| Compound | Space group | Theory | Volume per atom [Å^3/atom] |
|---|---|---|---|
| TiCrSi₃C₅ | P3m1 | N12 | 10.7 |
| Zr₄CN₃ | Cmmm | DFT (PBEsol) | 12.0 |
| AlAgSiTe₄ | I4̄ | DFT (r2SCAN) | 31.1 |
| intermetallic Hf₅Mo | Cmmm | PET-MAD-S 1.6 (machine-learned potential) | 21.1 |